DFT results

Q: What does ωB97M-V//ωB97X-D3(BJ) give for the gas-phase dissociation NEt2 → CH3CH2NCH2 + CH3 (parent molecule: diethylaminyl radical) (remark: not checked against measurements)?
A: The BDE(0 K) is 1.04 eV.

Q: What does PBE0-D3(BJ)//ωB97X-D3(BJ) give for the gas-phase dissociation GaMe(OH)2 → GaMe(OH) + OH (remark: not checked against measurements)?
A: The BDE(0 K) is 4.32 eV.